Calculated properties

Task: estimate the r²SCAN result for In₃Ag₈La [I4₁/amd, tetragonal].
Answer: density 9.00 g/cc, energy of cohesion 2.98 eV per atom and DOS at EF 0.512 per eV per atom

Q: What does r²SCAN give for Sc₇LiB₈O₄ [P3̄m1, trigonal]?
A: The density is 3.80 g/cc, the energy above the lowest-energy combination of other phases is 152 meV per atom, the energy of cohesion is 6.24 eV per atom and the DOS at EF is 0.38 per eV per atom.

Task: estimate the r²SCAN result for Na5Al(PO4)2F2 [P-3].
Answer: density 2.97 g/cc, energy above the lowest-energy combination of other phases -27 meV per atom and energy of cohesion 4.95 eV per atom

Task: estimate the r²SCAN result for GaCu₃S₄ [P3m1, trigonal].
Answer: density 4.52 g/cc, energy of cohesion 3.65 eV per atom and DOS at EF 0.226 per eV per atom

Task: estimate the r2SCAN+U result for MgNi3CoO8 [P-1].
Answer: density 4.89 g/cc

Task: estimate the r²SCAN result for Nb₆SiSb [Pm3̄, cubic].
Answer: density 8.37 g/cc, energy above the lowest-energy combination of other phases 66 meV per atom, energy of cohesion 6.09 eV per atom and DOS at EF 1.16 per eV per atom

Q: What does r²SCAN give for Ta₂CN [P6̄m2, hexagonal]?
A: The density is 14.52 g/cc, the energy above the lowest-energy combination of other phases is 199 meV per atom, the energy of cohesion is 7.86 eV per atom and the DOS at EF is 0.49 per eV per atom.

Q: What does r²SCAN give for AgVO₃ (silver metavanadate) [R3c, rhombohedral]?
A: The density is 6.14 g/cc, the energy above the lowest-energy combination of other phases is 93 meV per atom and the energy of cohesion is 4.97 eV per atom.
In experiments on AgVO3 (orthorhombic), the density is 5200 kg/m³.